- ZnSnS₃ (#148): PET-OMat-S+D3(BJ) (machine-learned potential) second-order elastic constant C44 5.90 GPa, Hill-averaged Poisson ratio 0.325
- NaSb₃O₉ (#191): PET-OMAD-S (machine-learned potential) second-order elastic constant C44 24.10 GPa
- lead (#225): PBE second-order elastic constant C44 16.26 GPa; vs experiment: C44 14.7 GPa (fcc, single crystal, 298 K, adiabatic, approximate)
- Ge₅SnN₈ (#166): SevenNet-l3i5+D3(BJ) (machine-learned potential) second-order elastic constant C44 115.8 GPa
- CoPtNi₂ (#166): PET-OMat-S (machine-learned potential) second-order elastic constant C44 78.21 GPa, Hill-averaged Poisson ratio 0.300, vL (polycrystal) 5.225 km/s, polycrystalline transverse sound velocity 2.793 km/s, θD^el 402.2 K
- TiCoNi3Si10 (R3m): PET-OMat-S (machine-learned potential) second-order elastic constant C44 63.32 GPa, Hill-averaged Poisson ratio 0.327, vL (polycrystal) 6.818 km/s, polycrystalline transverse sound velocity 3.456 km/s, θD^el 480.2 K
- MnCoNi₆ (#123): SevenNet-0 (machine-learned potential) second-order elastic constant C44 86.05 GPa, Hill-averaged Poisson ratio 0.343, vL (polycrystal) 5.547 km/s, polycrystalline transverse sound velocity 2.714 km/s, θD^el 407.6 K
- La₂Pt₃Pd₃ (#115): PET-OMAD-S (machine-learned potential) second-order elastic constant C44 135.0 GPa, Hill-averaged Poisson ratio 0.232, vL (polycrystal) 4.343 km/s, polycrystalline transverse sound velocity 2.566 km/s, θD^el 324.5 K
- wurtzite gallium phosphide (#186): PET-OMat-S (machine-learned potential) second-order elastic constant C44 39.50 GPa, Hill-averaged Poisson ratio 0.245, empirical Vickers hardness estimate 7.146 GPa, vL (polycrystal) 5.916 km/s, polycrystalline transverse sound velocity 3.440 km/s, θD^el 412.5 K; vs experiment: GaP (F-43m): longitudinal speed of sound 6.33 km/s, transverse speed of sound 3.75 km/s; GaP (zincblende, F-43m): Poisson's ratio 0.307, hardness 940 kgf/mm², Debye temperature 445 K
- CaZrP₂ (#166): MACE-MPA-0 (machine-learned potential) second-order elastic constant C44 64.78 GPa, Hill-averaged Poisson ratio 0.209, vL (polycrystal) 6.332 km/s, polycrystalline transverse sound velocity 3.838 km/s, θD^el 455.4 K
- In2PbHfO4 (P-3m1): MACE-MPA-0 (machine-learned potential) second-order elastic constant C44 2.49 GPa
- CdSc₂SnO₆ (#187): MACE-MPA-0 (machine-learned potential) second-order elastic constant C44 39.14 GPa, Hill-averaged Poisson ratio 0.415, vL (polycrystal) 5.214 km/s, polycrystalline transverse sound velocity 1.986 km/s, θD^el 280.7 K
- In₅GaN₆ (#157): GFN1-xTB (tight binding) second-order elastic constant C44 25.67 GPa, Hill-averaged Poisson ratio 0.325, empirical Vickers hardness estimate 4.805 GPa, vL (polycrystal) 4.484 km/s, polycrystalline transverse sound velocity 2.284 km/s, θD^el 299.2 K
- TiWCo6 (P4/mmm): MACE-MPA-0 (machine-learned potential) second-order elastic constant C44 155.7 GPa
- Cd₃Zn₃S₅Te (#156): PET-OMAD-S (machine-learned potential) second-order elastic constant C44 14.54 GPa, Hill-averaged Poisson ratio 0.357, vL (polycrystal) 4.227 km/s, polycrystalline transverse sound velocity 1.995 km/s, θD^el 233.9 K
- NaBiRu₂O₆ (#123): MACE-MPA-0 (machine-learned potential) second-order elastic constant C44 39.16 GPa, Hill-averaged Poisson ratio 0.372, vL (polycrystal) 5.590 km/s, polycrystalline transverse sound velocity 2.521 km/s, θD^el 366.0 K